{"compound": "WHfN2", "space_group": "#187", "method": "vdW-DF3-opt1", "DOS within ~0.2 eV of E_F [states/eV per atom]": 0.401, "mean carrier speed at the Fermi energy [10⁵ m/s]": 6.041}
{"compound": "WTiSn2S8", "space_group": "C2/m", "method": "PET-MAD-S 1.6 (machine-learned potential)", "enthalpy of formation [eV atom⁻¹]": -0.78}
{"compound": "AlIn3P2As2", "space_group": "#38", "system": "ε_[001] = +0.5%, uniaxial", "method": "r2SCAN", "remark": "without LO-TO splitting", "maximum zone-center phonon frequency (no LO-TO splitting) [cm^-1]": 361}
{"compound": "GaRh2Mn", "space_group": "#225", "system": "ε_[001] = -1.5%, uniaxial", "method": "PBEsol", "average volume per atom [Å^3/atom]": 13.2}
{"compound": "PbSn2SiO8", "space_group": "#35", "method": "PBEsol", "average volume per atom [Å^3/atom]": 11.4}
{"compound": "Al4O4I3Br", "space_group": "#8", "method": "r²SCAN+D3(BJ)", "remark": "without LO-TO splitting", "maximum zone-center phonon frequency (no LO-TO splitting) [cm^-1]": 690}
{"compound": "Ba2Au2Na2Te3Se", "space_group": "#1", "method": "PBEsol", "enthalpy of formation [eV atom⁻¹]": -1.02}
{"compound": "AlAu3", "space_group": "#123", "method": "PET-MAD-S 1.6 (machine-learned potential)", "lowest ω_opt(Γ) (< 0 if imaginary) [cm^-1]": 12.78}